Computed values

Crystal	System	Method	Remark	E_a,des of the gaseous product at 250 °C (Arrhenius) [eV]	250 °C desorption rate constant of the gaseous product, as log10(k/s⁻¹)
a-SiO2 (4.1 OH/nm²)	reaction [C4H9O3P]H* + Hf(NMe2)4 → [C4H9O3P]Hf(NMe2)3* + HNMe2 (Hf(NMe2)4 = tetrakis(dimethylamido)hafnium) at a full inhibitor layer of butylphosphonic acid (bound by BuPO3H2 + OH* → PC4H10O3* + H2O; 3.4 per nm²), less one molecule per cell,, lateral cell area 1.45 nm², under 10 Pa of gas	transition-state theory on rev-vdW-DF2//r²SCAN+rVV10	not checked against measurements; a chelated product may be lower; an upper limit; one patch of a glass that a learned potential made; the slab has a lower form; with estimated vibrations	0.74	9.7
a-Al2O3 (7.2 OH/nm²)	reaction O-H* + HfI4 → O-HfI3* + HI, lateral cell area 1.11 nm², under 10 Pa of gas	transition-state theory on ωB97M-V//r²SCAN+rVV10	not checked against measurements; one patch of a glass that a learned potential made; other bonds change too; the slab has a lower form	0.45	10.8
amorphous Si3N4 film surface with NH2 and NH site densities of 4.3 and 4.3 nm⁻², respectively	reaction [CH3O3S]* + Ru(tmm)(CO)3 → [CH3O3S]Ru(tmm)(CO)2* + CO (Ru(tmm)(CO)3 = tricarbonyl(trimethylenemethane)ruthenium) at a full inhibitor layer of methanesulfonic acid (bound by MeSO3H + NH2* → CH3SO3* + NH3; 3.4 per nm²), lateral cell area 1.16 nm², under 10 Pa of gas	transition-state theory on HSE06-D3(BJ)//r²SCAN+rVV10	not checked against measurements; its edge-sharing tetrahedra may be unusually reactive; one patch of a glass that a learned potential made; the slab has a lower form; with estimated vibrations	0.13	12.4
clean (110) surface of molybdenum	reaction [O]* + Mo(CO)6 → [O]Mo(CO)5* + CO at a full inhibitor layer of pivalic acid (bound by tBuCOOH → C5H9O* + O* + ½ H2; 2.6 per nm²), lateral cell area 1.54 nm², under 10 Pa of gas	transition-state theory on rev-vdW-DF2//r²SCAN+rVV10	not checked against measurements; with estimated vibrations	1.43	5.3
NH2/NH3-terminated AlN(0001), with NH2 on 3/4 and NH3 on 1/4 of the topmost Al atoms	reaction N-H* + SiMe3(NMe2) → N-SiMe3* + HNMe2 (SiMe3(NMe2) = (dimethylamino)trimethylsilane), lateral cell area 1.00 nm², under 10 Pa of gas	transition-state theory on optB88-vdW//r²SCAN+rVV10	not checked against measurements; the polar slab has an unscreened field	0.46	11.3
clean TiN(100)	reaction C4H9S* + H2 → BuSH + H* at a full inhibitor layer of butanethiol (bound by BuSH → C4H9S* + ½ H2; 5.6 per nm²), lateral cell area 1.78 nm², under 10 Pa of gas	transition-state theory on optB88-vdW//r²SCAN+rVV10	r2SCAN+rVV10 missed its lab check on layers' densities and losses; with estimated vibrations	0.89	10.3
amorphous MoO3 surface bearing 4.1 OH groups per square nanometer, a model of the native oxide on Mo metal	reaction Ru(tmm)(CO)3 → Ru(tmm)(CO)2* + CO (Ru(tmm)(CO)3 = tricarbonyl(trimethylenemethane)ruthenium) at a full inhibitor layer of 3-hexyne (bound by hexyne + H* → C6H11*; 2.7 per nm²), lateral cell area 1.46 nm², under 10 Pa of gas	transition-state theory on optB88-vdW//r²SCAN+rVV10	not checked against measurements; one patch of a glass that a learned potential made; with estimated vibrations	0.16	12.4
amorphous WO3 with 4.1 OH per nm² (a model of tungsten's native oxide)	reaction O-H* + Ru(EtCp)2 → O-Ru(EtCp)* + EtCpH (Ru(EtCp)2 = bis(ethylcyclopentadienyl)ruthenium), 1.46 nm² cell, gas at 10 Pa	transition-state theory on rev-vdW-DF2//r²SCAN+rVV10	not checked against measurements; one patch of a glass that a learned potential made	1.06	9.4